First-principles data

* Pt (Fm3̄m), substitutional zinc atom, 1 in 27: optB88-vdW (remark: doubtful: it includes the strain energy of another functional's geometry) substitution energy E_sub -1.43 eV
* Sr₂ZrTiO₆ (Pmm2): SevenNet-l3i5 (machine-learned potential) formation energy per atom -3.16 eV atom⁻¹